DFT results

r2SCAN meta-GGA gives an O atom in an interstitial site of the asymmetric 86° (8 -9 1 5)/(4 -3 -1 -15) GB in hcp Ru (ML-potential energy ranking 136 of 143 (1 = lowest energy), solute loading 0.97 atoms per nm²) a closest O-Ru approach of 1.89 Å, a net Bader charge of the O solute atom of -0.99 e and an oxygen solute atomic volume from Voronoi tessellation of 10.1 Å^3.